Simulation summary

According to rev-vdW-DF2, the band of the Hf-O stretch of O bonded to two Al and Hf (mixed with the Al-O stretch of O bonded to two Al and Hf; one mode per cell) at the reacting site before the step O-HfCl3* + H2O → O-HfCl2(OH)* + HCl (earlier: HfCl4 binds at O-H and loses Cl as HCl) on hydroxylated α-Al2O3(0001), with 15.3 bridging OH per nm² (1.4 nm² cell) (remark: such values missed their lab check in r2SCAN+rVV10) has a harmonic frequency of 736 cm-1.